First-principles data

Task: estimate the HSE12s result for the LiCaBi (100) surface [Pnma, No. 62] (7.7 Å film).
Answer: IP 3.85 eV

Q: What does r2SCAN give for a neutral vanadium vacancy (Vac<sub>V</sub>) in VNi<sub>2</sub>Al [P4/mmm, No. 123] (32-atom cell)?
A: The DOS near E<sub>F</sub> (about ±0.4 eV) is 0.822 states/eV per atom.

Task: estimate the HSE06 result for the Ni<sub>2</sub>AgAl<sub>3</sub> (110) surface [P4/mmm, No. 123] (6.1 Å film) (remark: doubtful: it includes the strain energy of another functional's geometry).
Answer: surface formation energy 1.42 J m⁻²

Task: estimate the HSE06 result for a neutral Cu vacancy (V<sub>Cu</sub>) (site 2 of 2) in YCuAl<sub>2</sub> [C2/m, No. 12] (36-atom cell).
Answer: DOS near E<sub>F</sub> (about ±0.4 eV) 0.443 states/eV per atom

Q: What does r2SCAN give for Nb substituting for Ti in TiPtNiZn [I-4m2] (1 in 8)?
A: The DOS near E<sub>F</sub> (about ±0.4 eV) is 0.657 states/eV per atom.

Q: What does PBEsol give for the PtTe (101) surface [P4<sub>2</sub>/mmc, No. 131] (13.6 Å film)?
A: The electron work function is 4.78 eV.

Task: estimate the MACE-MPA-0 (machine-learned potential) result for the Co<sub>5</sub>Pd<sub>3</sub> (11-20) surface [P3m1, No. 156] (5.2 Å film).
Answer: surface formation energy 1.86 J m⁻²

Task: estimate the DD-RSH-CAM result for a neutral Sc vacancy (site 1 of 3) in Y3Sc4InN8 [P-4m2] (32-atom cell).
Answer: calculated widest band gap in the vicinity of the Fermi level 0.823 eV, calculated energy gap between occupied and unoccupied states 0.000 eV, M<sub>tot</sub> per cell 3 μ_B and largest single-site spin moment (m<sub>max</sub>) 0.322 μ_B

Task: estimate the HSE06 result for NaScTi<sub>2</sub>O<sub>6</sub> [R3, No. 146].
Answer: calculated band gap 4.82 eV

Task: estimate the HSE06 result for the (101) surface of MgNb2Ir3 [P4/mmm] (11.3 Å film).
Answer: electron work function 4.06 eV

Task: estimate the HSE06 result for Mo<sub>2</sub>CoRh<sub>5</sub> [Amm2, No. 38] (remark: doubtful: it includes the strain energy of another functional's geometry).
Answer: formation enthalpy -0.28 eV per atom

Q: What does HISS give for the Rb<sub>2</sub>TiCl<sub>4</sub>Br<sub>2</sub> (101) surface [I4/mmm, No. 139] (11.7 Å film) (remark: doubtful: it includes the strain energy of another functional's geometry)?
A: The surface formation energy is 0.06 J m⁻².

Task: estimate the r2SCAN result for the TaNiSi (10-11) surface [R-3m, No. 166] (6.6 Å film).
Answer: surface formation energy 2.34 J m⁻²

Task: estimate the r2SCAN result for the (110) surface of Rh5Zn4Si [P4/mmm] (4.2 Å film).
Answer: electron work function 4.81 eV

Task: estimate the PBEsol result for the tetragonal Sr<sub>2</sub>FeReO<sub>6</sub> (100) surface (11.0 Å film) (remark: doubtful).
Answer: electron work function 3.83 eV

Q: What does HSE06 give for a neutral H interstitial defect (H<sub>i</sub>) in LaGaSe<sub>2</sub> [Pmn2<sub>1</sub>, No. 31] (32-atom cell)?
A: The calculated widest band gap in the vicinity of the Fermi level is 1.403 eV and the calculated energy gap between occupied and unoccupied states is 0.000 eV.

Q: What does HSE12s give for Ta<sub>5</sub>Nb<sub>3</sub>N<sub>8</sub> [Amm2, No. 38]?
A: The calculated band gap is 0.00 eV.

Task: estimate the LDA result for a Ga-on-W substitution (Ga<sub>W</sub>) in sanmartinite (ZnWO<sub>4</sub>) (12.5% Ga).
Answer: calculated widest band gap in the vicinity of the Fermi level 2.480 eV and calculated energy gap between occupied and unoccupied states 0.000 eV

Task: estimate the HSE06 result for a thin film exposing the (001) face of MgY<sub>2</sub>Se<sub>3</sub> (about 9 Å thick (on the ordered crystal's own axes), with Lu for the outermost Y).
Answer: electron work function 2.18 eV

Q: What does MACE-MPA-0 (machine-learned potential) give for FeCo<sub>4</sub>Pd<sub>5</sub>PtCu [Pm, No. 6]?
A: The polycrystalline transverse sound velocity is 2.717 km s⁻¹ and the Debye temperature Θ<sub>D</sub> from the average sound velocity is 378.4 K.

Task: estimate the r2SCAN result for an O-on-N substitution (O<sub>N</sub>) (site 2 of 3) in Ti<sub>7</sub>C<sub>2</sub>N<sub>5</sub> [R-3m, No. 166] (20% O).
Answer: DOS near E<sub>F</sub> (about ±0.4 eV) 0.426 states/eV per atom

Task: estimate the PBEsol+D3(BJ) result for a C-on-P substitution (C<sub>P</sub>) in CsRbCd<sub>2</sub>P<sub>2</sub> [P-3m1, No. 164] (1 in 8) (remark: doubtful: it includes the strain energy of another functional's geometry).
Answer: energy of substitution 4.39 eV

Q: What does r2SCAN+D3(BJ) give for CaAg<sub>2</sub>Zn<sub>9</sub> [C2/m, No. 12]?
A: The DOS near E<sub>F</sub> (about ±0.4 eV) is 0.203 states/eV per atom.

Q: What does r2SCAN give for Rb<sub>2</sub>NaCuF<sub>6</sub> [Fm-3m, No. 225]?
A: The formation enthalpy is -2.61 eV per atom.